At the PET-OMAD-S (machine-learned potential) level, GeLiN3Si (space group Cm) shows a Debye characteristic temperature from elastic data of 752.8 K.

At the PBE level, CdZnGe2O6 (space group R3) shows a Debye characteristic temperature from elastic data of 391.1 K.

At the PET-OMAD-S (machine-learned potential) level, C2NbTi (space group P2/m) shows a Debye characteristic temperature from elastic data of 732.8 K.

According to MACE-MPA-0 (machine-learned potential), Bi2LaPb (space group P4/mmm) has a Debye characteristic temperature from elastic data of 94.94 K.